First-principles data

Task: estimate the optB86b-vdW result for a 3-layer stack of α-In2Se3 (fourfold side down) in AbBcA BcCaB CaAbC stacking (sites lettered from the bottom, anions in capitals) (remark: not checked against measurements; rough, as the gap is nearly or fully closed).
Answer: binding energy per interface between layers 21.03 meV Å⁻², electrostatic potential difference (vacuum above minus vacuum below) -2360.8 mV and 2D polarization P_z (+z upward, normal to the layers) -20.903 pC/m

Task: estimate the r²SCAN+rVV10 result for a 5-layer stack of WS2 in AbA CaC BcB CaC AbA stacking (sites lettered from the bottom, anions in capitals) (remark: not checked against measurements).
Answer: binding energy per interface between layers 22.31 meV Å⁻²

Task: estimate the LDA result for an antiparallel bilayer of PtSe2 on GaSe sliding from AbbA BaC to AbbA CbA stacking (sites lettered from the bottom, anions in capitals, strained to a common lattice) (remark: not checked against measurements; the LDA lacks long-range dispersion).
Answer: interlayer binding energy (in AbbA CbA stacking) 11.50 meV/Å²

Q: What does LDA give for a parallel-aligned MoS₂ bilayer undergoing in-plane interlayer translation from AbA BcB to AbA CaC registry (at -2% biaxial strain, sites lettered from the bottom, anions in capitals) (remark: not checked against measurements; the LDA lacks long-range dispersion)?
A: The interlayer binding energy E_b is 12.41 meV Å⁻².

Task: estimate the LDA result for MoSe₂ (bottom)/MoSe₂ (middle)/WSe₂ (top) in AbA CaC AbA registry (sites lettered from the bottom, anions in capitals, strained to a common lattice) (remark: not checked against measurements; the LDA lacks long-range dispersion).
Answer: binding energy per interface between layers 12.81 meV Å⁻²

Task: estimate the r²SCAN+rVV10 result for a 5-layer stack of BN in Ab Ba Ac Ba Ab stacking (sites lettered from the bottom, anions in capitals) (remark: not checked against measurements).
Answer: binding energy per interface between layers 21.45 meV Å⁻², electrostatic potential difference (vacuum above minus vacuum below) 0.0 mV and 2D polarization P_z (+z upward, normal to the layers) 0.000 pC/m

Task: estimate the r²SCAN+rVV10 result for a 4-layer MoSe₂ nanosheet in an AbA-BcB-CaC-BcB arrangement (sites lettered from the bottom, anions in capitals) (remark: not checked against measurements).
Answer: binding energy per interface between layers 21.70 meV Å⁻²

Task: estimate the rev-vdW-DF2 result for a bilayer of α-In2Se3-type Ga2Se3 (fourfold side down) on α-In2Se3-type Ga2Se3 (fourfold side up) sliding from AcBbA BaAcB to AcBbA CbBaC stacking (sites lettered from the bottom, anions in capitals) (remark: not checked against measurements; sensitive to the choice of valence shells).
Answer: interlayer binding energy (in AcBbA CbBaC stacking) 16.12 meV/Å² and peak interlayer shear stress (out of AcBbA CbBaC stacking) 334 MPa

Q: What does r²SCAN+rVV10 give for monolayer H-MoTe2 on a polar monolayer of CuInP2S6 (√3×√3 on 1×1 cells, rotated by 30°, the polar layer strained to fit, the polar layer's dipole towards H-MoTe2, which lies on its side with the Cu) (remark: not checked against measurements)?
A: The interlayer binding energy E_b is 20.10 meV Å⁻², the perpendicular distance between facing atomic planes of neighbouring layers is 3.370 angstrom, the change in electrostatic potential from the vacuum below to the vacuum above is 0.603 V and the electron transfer from the polar layer to H-MoTe2 is -2.05 ×10¹² cm⁻².

Q: What does LDA give for a parallel bilayer van der Waals heterostructure of SnSe₂ on HfSe₂ undergoing interlayer sliding from AbC AbC to AbC BcA (sites lettered from the bottom, anions in capitals, strained to a common lattice) (remark: not checked against measurements; the LDA lacks long-range dispersion)?
A: The interlayer binding energy (in AbC AbC stacking) is 13.05 meV/Å².

Q: What does LDA give for a MoS₂/WS₂/MoS₂ trilayer with AbA CaC AcA stacking (bottom to top) (sites lettered from the bottom, anions in capitals, strained to a common lattice) (remark: not checked against measurements; the LDA lacks long-range dispersion)?
A: The binding energy per interface between layers is 12.58 meV Å⁻².

Q: What does r²SCAN+rVV10 give for a 4-layer stack of WSe2 in AbA BcB CbC BaB stacking (sites lettered from the bottom, anions in capitals) (remark: not checked against measurements)?
A: The binding energy per interface between layers is 22.03 meV Å⁻², the electrostatic potential difference (vacuum above minus vacuum below) is -96.1 mV and the 2D polarization P_z (+z upward, normal to the layers) is -0.851 pC/m.

Q: What does LDA give for a stack of two antiparallel SnS₂ monolayers slipping from the AbC AcB to the AbC BaC stacking sequence (at +2% biaxial strain, sites lettered from the bottom, anions in capitals) (remark: not checked against measurements; the LDA lacks long-range dispersion)?
A: The interlayer binding energy E_b is 11.43 meV Å⁻².

Task: estimate the rev-vdW-DF2 result for a bilayer of WSSe (S-W-Se from the bottom) on MoSSe (S-Mo-Se from the bottom) sliding from AbA BcB to AbA CaC stacking (sites lettered from the bottom, anions in capitals, strained to a common lattice) (remark: not checked against measurements; sensitive to the choice of valence shells).
Answer: interlayer binding energy (in AbA BcB stacking) 22.73 meV/Å², sliding barrier (out of AbA BcB stacking) 19.40 meV per unit cell, sliding barrier per area (out of AbA BcB stacking) 2.147 meV/Å², energy barrier for sliding out of AbA CaC stacking 12.80 meV per unit cell and peak interlayer shear stress (out of AbA BcB stacking) 557 MPa

Q: What does LDA give for a 5-layer stack of GaSe in AbbA CaaC AbbA CaaC AbbA stacking (sites lettered from the bottom, anions in capitals) (remark: not checked against measurements; the LDA lacks long-range dispersion)?
A: The binding energy per interface between layers is 8.88 meV Å⁻².

Task: estimate the rev-vdW-DF2 result for 1L-MoS₂ on polar 1L-CuInP₂S₆ (2×2 on 1×1 cells, the polar layer strained to fit, the polar layer's dipole towards MoS2, which lies on its side with the Cu) (remark: not checked against measurements).
Answer: interlayer binding energy E_b 18.08 meV Å⁻², perpendicular distance between facing atomic planes of neighbouring layers 3.240 angstrom and change in electrostatic potential from the vacuum below to the vacuum above 0.360 V

Q: What does LDA give for an antiparallel bilayer of PtSe2 on HfS2 sliding from AbC AcB to AbC BaC stacking (sites lettered from the bottom, anions in capitals, strained to a common lattice) (remark: not checked against measurements; the LDA lacks long-range dispersion)?
A: The interlayer binding energy (in AbC AcB stacking) is 12.10 meV/Å².

Q: What does r²SCAN+rVV10 give for a 3-layer stack of InSe in AbbA CaaC AbbA stacking (sites lettered from the bottom, anions in capitals) (remark: not checked against measurements)?
A: The binding energy per interface between layers is 14.85 meV Å⁻², the electrostatic potential difference (vacuum above minus vacuum below) is 0.0 mV and the 2D polarization P_z (+z upward, normal to the layers) is 0.000 pC/m.

Q: What does optB86b-vdW give for a parallel bilayer of SnS2 on H-MoTe2 sliding from AbA BcA to AbA CaB stacking (sites lettered from the bottom, anions in capitals, strained to a common lattice) (remark: not checked against measurements; rough, as the gap is nearly or fully closed; sensitive to the choice of valence shells)?
A: The interlayer binding energy (in AbA BcA stacking) is 23.79 meV/Å², the sliding barrier (out of AbA BcA stacking) is 37.27 meV per unit cell, the sliding barrier per area (out of AbA BcA stacking) is 3.344 meV/Å², the energy barrier for sliding out of AbA CaB stacking is 5.21 meV per unit cell and the peak interlayer shear stress (out of AbA BcA stacking) is 635 MPa.

Q: What does r²SCAN+rVV10 give for monolayer BN on a polar monolayer of α-In2Se3-type In2Te3 (√3×√3 on 1×1 cells, rotated by 30°, the polar layer strained to fit, the polar layer's dipole away from BN, which lies on its sixfold side) (remark: not checked against measurements)?
A: The interlayer binding energy E_b is 13.68 meV Å⁻², the perpendicular distance between facing atomic planes of neighbouring layers is 3.620 angstrom, the change in electrostatic potential from the vacuum below to the vacuum above is -0.816 V and the Δn_e (polar layer → BN) is -6.50 ×10¹² cm⁻².

Q: What does optB86b-vdW give for 1L-PtS₂ on polar 1L-CuInP₂S₆ (√3×√3 on 1×1 cells, rotated by 30°, the polar layer strained to fit, the polar layer's dipole towards PtS2, which lies on its side with the Cu) (remark: not checked against measurements)?
A: The interlayer binding energy E_b is 23.26 meV Å⁻², the perpendicular distance between facing atomic planes of neighbouring layers is 2.480 angstrom and the change in electrostatic potential from the vacuum below to the vacuum above is 0.493 V.

Task: estimate the LDA result for a 4-layer stack of WSi2N4 in AbBcBbA BcCaCcB AbBcBbA BcCaCcB stacking (sites lettered from the bottom, anions in capitals) (remark: not checked against measurements; the LDA lacks long-range dispersion).
Answer: binding energy per interface between layers 9.83 meV Å⁻²

Task: estimate the optB86b-vdW result for the HfSe₂/Ga₂Se₃ heterobilayer with polar α-In₂Se₃-type Ga₂Se₃ (1×1 on 1×1 cells, the polar layer strained to fit, the polar layer's dipole towards HfSe2, which lies on its fourfold side) (remark: not checked against measurements; rough, as the gap is nearly or fully closed).
Answer: interlayer binding energy E_b 21.54 meV Å⁻² and perpendicular distance between facing atomic planes of neighbouring layers 3.080 angstrom

Q: What does rev-vdW-DF2 give for a stack of α-In2Se3-type In2S3 (fourfold side up), α-In2Se3-type In2S3 (fourfold side down) and α-In2Se3-type In2S3 (fourfold side down) (bottom to top) in AcBbA BaAcB AbBcA stacking (sites lettered from the bottom, anions in capitals) (remark: not checked against measurements; rough, as the gap is nearly or fully closed)?
A: The binding energy per interface between layers is 16.05 meV Å⁻², the electrostatic potential difference (vacuum above minus vacuum below) is -1009.8 mV and the 2D polarization P_z (+z upward, normal to the layers) is -8.941 pC/m.